Computed values

Calculations on Al3CuTi2 in R-3m, #166 (+1.5% equibiaxial strain in (11-20)) with HSE06 hybrid DFT (remark: without LO-TO splitting) yield a highest Γ-point phonon frequency of 515 cm^-1.

Calculations on TiPtSi in F-43m (at 2 GPa) with r2SCAN meta-GGA (remark: without LO-TO splitting) yield a highest Γ-point phonon frequency of 301 cm^-1.

Calculations on Al2B3N5 in I-4m2, #119 (at a pressure of 8 GPa) with r2SCAN meta-GGA (remark: without LO-TO splitting) yield a highest Γ-point phonon frequency of 1170 cm^-1.

Calculations on CoNi3 in R-3m (+1.6% biaxial strain in the (0001) plane) with MACE-MPA-0 (machine-learned potential) (remark: without LO-TO splitting) yield a highest Γ-point phonon frequency of 268 cm^-1.

Calculations on Bi4P2Se3 in P-3m1 with rVV10 (remark: without LO-TO splitting) yield a highest Γ-point phonon frequency of 241 cm^-1.

With r2SCAN meta-GGA, we obtain for ZnCd2MgSe4 in R3m, #160 (remark: without LO-TO splitting) a highest Γ-point phonon frequency of 305 cm^-1.

Calculations on Al7AgLa2 in P4mm, #99 with PET-OMAD-S (machine-learned potential) (remark: without LO-TO splitting) yield a highest Γ-point phonon frequency of 393 cm^-1.

With PET-MAD-S 1.6 (machine-learned potential), we obtain for Nb4Zr4SiGe3 in I4mm, #107 (remark: without LO-TO splitting) a highest Γ-point phonon frequency of 318 cm^-1.

With r2SCAN meta-GGA, we obtain for Ni3Au in Pm-3m, #221 (remark: without LO-TO splitting) a highest Γ-point phonon frequency of 239 cm^-1.

With GGA-PBEsol, we obtain for AlGa2P2As in Imm2, #44 (+2% equibiaxial strain in (010)) (remark: without LO-TO splitting) a highest Γ-point phonon frequency of 417 cm^-1.

Calculations on chalcopyrite copper indium telluride with GGA-PBEsol (remark: without LO-TO splitting) yield a highest Γ-point phonon frequency of 180 cm^-1.

Calculations on carbon in Fd-3m, #227 (+2.4% equibiaxial strain in (110)) with GGA-PBEsol (remark: without LO-TO splitting) yield a highest Γ-point phonon frequency of 1290 cm^-1. Experiment gives unstrained C (diamond, Fd-3m) a highest zone-centre phonon of 1332 cm⁻¹ (single crystal, Raman).

Calculations on Al2AgTi in P4mm, #99 with r2SCAN meta-GGA (remark: without LO-TO splitting) yield a highest Γ-point phonon frequency of 324 cm^-1.

With r2SCAN meta-GGA, we obtain for Ga5InP3Sb3 in P3m1, #156 (at a pressure of 2 GPa) (remark: without LO-TO splitting) a highest Γ-point phonon frequency of 368 cm^-1.

Calculations on CoIrNb in P63/mmc, #194 (+3.6% [11-20] uniaxial strain, lateral dimensions fixed) with PET-OMat-S (machine-learned potential) (remark: without LO-TO splitting) yield a highest Γ-point phonon frequency of 214 cm^-1.

With r2SCAN meta-GGA, we obtain for In2SbAs in I-42d, #122 (remark: without LO-TO splitting) a highest Γ-point phonon frequency of 212 cm^-1.

Calculations on MnCa2O3 in Immm, #71 with r2SCAN meta-GGA (remark: without LO-TO splitting) yield a highest Γ-point phonon frequency of 660 cm^-1.

With GGA-PBEsol, we obtain for Sr6CuN in C2/m (on the lattice of Sr6AuN) (remark: without LO-TO splitting) a highest Γ-point phonon frequency of 242 cm^-1.

Calculations on ZnMgSe2 in R3m, #160 (at a pressure of 6 GPa) with GGA-PBEsol (remark: without LO-TO splitting) yield a highest Γ-point phonon frequency of 338 cm^-1.

Calculations on Zn2Pd2MgBa in P-3m1, #164 with DFT-LDA (remark: without LO-TO splitting) yield a highest Γ-point phonon frequency of 262 cm^-1.

Calculations on PbCaSr2Te4 in P2/m, #10 (+1.5% [001] uniaxial strain, lateral dimensions fixed) with GGA-PBEsol (remark: without LO-TO splitting) yield a highest Γ-point phonon frequency of 173 cm^-1.

Calculations on potassium calcium bromide in Cmcm, #63 (-1.5% equibiaxial strain in (001)) with PET-OMat-S (machine-learned potential) (remark: without LO-TO splitting) yield a highest Γ-point phonon frequency of 207 cm^-1.

With GGA-PBEsol, we obtain for Cu2Na4PSb in Amm2, #38 (remark: without LO-TO splitting) a highest Γ-point phonon frequency of 361 cm^-1.

Calculations on Mo3B4 in Immm, #71 with r2SCAN meta-GGA (remark: without LO-TO splitting) yield a highest Γ-point phonon frequency of 773 cm^-1.